DFT results

Crystal, Space group, Functional, Result
Ba2RuPtGa6, "R-3m, no. 166", r2SCAN, states at the Fermi level 0.37 per eV per atom
Bi4As3, "R-3m, no. 166", r2SCAN+rVV10, bulk modulus 50 GPa